α-cristobalite SiO2(101) with 4.9 Q³ silanols/nm², Al atom (in C9H23Al2O2; bonded to 2 O and 2 C) of the adsorbed product of the step O-SiMe3* + [AlMe2(OiPr)]2 → O-Al2Me3(OiPr)2* + SiMe4 (earlier: SiMe3(NMe2) binds at O-H and loses NMe2 as HNMe2), areal coverage of 0.61 per square nanometer by PBEsol ΔSCF on r2SCAN+rVV10 geometries (remark: its lab check passed, but had no case like this; its calibration, in a metal, may not carry over; the product may have lower forms) → Al 2p3/2 XPS binding energy referred to the vacuum level of the surface before adsorption and calibrated to a single measured peak 78.92 eV
Ru(0001), with a quarter layer of O in hcp hollows (2×2), Al atom (bonded to 2 C and Cl, and to O of the surface) of intact adsorbed AlMe2Cl, coverage 0.99 per nm² by r2SCAN ΔSCF on r2SCAN+rVV10 geometries (remark: its lab check passed, but had no case like this; its calibration, in a metal, may not carry over) → Al 2p3/2 BE (vs. E_F, one-point calibration to experiment) 72.87 eV
amorphous Al2O3 with 7.2 F atoms/nm², surface Al atom (bonded to F and 3 O, and to Cl of the adsorbate; 1.6 Å below the adsorbate-free surface's top heavy atom) beside intact adsorbed AlMe2Cl, areal coverage of 0.90 per square nanometer by r2SCAN ΔSCF on r2SCAN+rVV10 geometries (remark: its lab check passed, but had no case like this; one small patch, and a learned potential made the glass; the surface is metastable, as it has a lower form; its calibration, in a metal, may not carry over; a bond of the surface opens) → Al 2p3/2 XPS binding energy referred to the vacuum level of the surface before adsorption and calibrated to a single measured peak 81.79 eV
bare RuAl (110) substrate, surface Al atom (bonded to 8 Ru and 6 Al; 2.1 Å below the surface's top heavy atom; one of 8 alike) by r2SCAN ΔSCF on r2SCAN+rVV10 geometries (remark: its lab check passed, but had no case like this; its calibration, in a metal, may not carry over) → Al 2p3/2 BE (vs. E_F, one-point calibration to experiment) 71.68 eV
uncovered (111) face of aluminum, surface Al atom (bonded to 9 Al, and to Cl and Mo of the adsorbate; 0.1 Å above the adsorbate-free surface's top heavy atom) beside the adsorbed product of the step MoOCl4 → MoOCl3* + Cl*, areal coverage of 0.91 per square nanometer by RPBE ΔSCF on r2SCAN+rVV10 geometries (remark: its lab check passed, but had no case like this; the product may have lower forms) → Al 2p3/2 BE (vs. E_F, one-point calibration to experiment) 72.85 eV, Al 2p3/2 relative binding energy (substrate line set to zero) 0.21 eV
partially F-terminated AlN(0001) (three F to every four top Al atoms), surface Al atom (bonded to 3 N and F; 1.8 Å below the adsorbate-free surface's top heavy atom; Al-N 1.86 to 1.92 Å, Al-F 1.92 Å; one of 2 alike) beside reacted HCl (split into Cl (on Al) and H (on F)), areal coverage of 1.00 per square nanometer by HSE06 ΔSCF on r2SCAN+rVV10 geometries (remark: its lab check passed, but had no case like this; the slab has an unscreened polarization field; the slab's own field lowers the top's lines by roughly 0.55 eV against the substrate's; its calibration, in a metal, may not carry over; other products may be lower) → Al 2p3/2 XPS binding energy referred to the vacuum level of the surface before adsorption and calibrated to a single measured peak 81.00 eV
bare NiAl(110), surface Al atom (bonded to 6 Ni and 4 Al, and to As of the adsorbate; level with the adsorbate-free surface's top heavy atom; one of 2 alike) beside reacted AsH3 (split into AsH (on Al and Ni) and 2 × H (on Ni)), coverage 1.08 per nm² by PBEsol ΔSCF on r2SCAN+rVV10 geometries (remark: its lab check passed, but had no case like this; its calibration, in a metal, may not carry over; other products may be lower) → Al 2p3/2 BE (vs. E_F, one-point calibration to experiment) 72.73 eV
Ir(111) with one fcc-bound O atom per four top-layer Ir atoms (2×2 periodicity), Al atom (in C4H10Al; bonded to 2 C, and to O and 2 Ir of the surface) of reacted AlEt3 (split into C4H10Al (on Ir and O) and C2H5 (on O)), areal coverage of 0.98 per square nanometer by PBEsol ΔSCF on r2SCAN+rVV10 geometries (remark: its lab check passed, but had no case like this; its calibration, in a metal, may not carry over; other products may be lower) → Al 2p3/2 BE (vs. E_F, one-point calibration to experiment) 72.68 eV